ZrO2/SiO2/Si(001), Zr atom (bonded to 5 O at 1.98 to 2.20 Å; 8.6 Å from the defect's centre; 0.7 Å into the amorphous SiO2 from the SiO2/ZrO2 interface nearest the channel's upper face) at interstitial H (charge +1; 0.9 Å into the Si from the Si/SiO2 interface at the channel's upper face) in a stack by HSE06 ΔSCF (remark: atoms' shifts narrowly missed their lab check; one small model of the interface; a final state kept from drawing electrons into an empty level; without the defect, a final state kept from drawing electrons into an empty level) => Zr 3d core-level shift relative to the same atom in the defect-free structure 0.08 eV
orthorhombic Hf0.5Zr0.5O2 sandwiched between W(001) electrodes, Zr atom (bonded to 5 O at 2.03 to 2.33 Å and 1 H at 2.11 Å; bonded to the added H; 3.0 Å into the orthorhombic Hf0.5Zr0.5O2 from the electrode's outer plane that the polarization points away from) at interstitial H (1.5 Å into the orthorhombic Hf0.5Zr0.5O2 from the electrode's outer plane that the polarization points away from) in a stack by r²SCAN ΔSCF (remark: atoms' shifts narrowly missed their lab check; one small model of the interface; without the defect, a final state screened by an electron from the metal, up to 1 eV under the poorly screened one; a final state screened by an electron from the metal, up to 1 eV under the poorly screened one) => Zr 3d core-level shift relative to the same atom in the defect-free structure 0.13 eV
amorphous SiO2 with an amorphous Hf0.5Zr0.5O2 overlayer, Zr atom (bonded to 5 O at 1.94 to 2.25 Å and 1 Si at 2.88 Å; 2.0 Å from the defect's centre; 1.2 Å into the amorphous Hf0.5Zr0.5O2 from the interface) at an O vacancy (charge 0; 0.3 Å into the amorphous Hf0.5Zr0.5O2 from the interface) in a stack by r²SCAN ΔSCF on HSE06 geometries (remark: atoms' shifts narrowly missed their lab check; one small model of the interface) => Zr 3d BE shift (reference: mean peak position inside the amorphous Hf0.5Zr0.5O2, defect absent) -0.43 eV